First-principles data

* Y2Mn3NiSi4 (P-4m2): r2SCAN meta-GGA (remark: doubtful) ΔE_f -0.7 eV per atom
* SnMo₂C (R3m, No. 160): GAM ΔE_f 0.2 eV per atom
* HgCd5Se3Te3 (Pm): SCAN (remark: doubtful: it includes the strain energy of another functional's geometry) ΔE_f -0.5 eV per atom
* Zr2GeAsTe2 (P-4m2): HSE06+D3(BJ) (remark: doubtful: it includes the strain energy of another functional's geometry) ΔE_f -1.1 eV per atom
* CdFe2O4 (Imma): vdW-DF-cx (remark: doubtful: it includes the strain energy of another functional's geometry) ΔE_f -1.3 eV per atom [measured: CdFe2O4 (Fd-3m): formation enthalpy = -1069.8 kJ/mol, or -1.584 eV/atom]
* Ga₄PAsBiSb (Pm, No. 6): r2SCAN meta-GGA ΔE_f -0.2 eV per atom
* Al₂Cu₆CoRu₃ (Cm, No. 8): HSE06 hybrid DFT (remark: doubtful) ΔE_f -0.1 eV per atom
* V₃CuO₈ (C2/m, No. 12): DFT (PBEsol) ΔE_f -2.1 eV per atom
* Zr4CN3 (Cmmm): PET-MAD-S 1.6 (machine-learned potential) ΔE_f -1.8 eV per atom
* MgCdHg2Te4 (P4mm): DFT (PBEsol) ΔE_f -0.3 eV per atom
* RhNiP (P4/nmm): DFT-LDA ΔE_f -0.8 eV per atom
* YLaSbP (R3m, No. 160): HSE06 hybrid DFT ΔE_f -1.6 eV per atom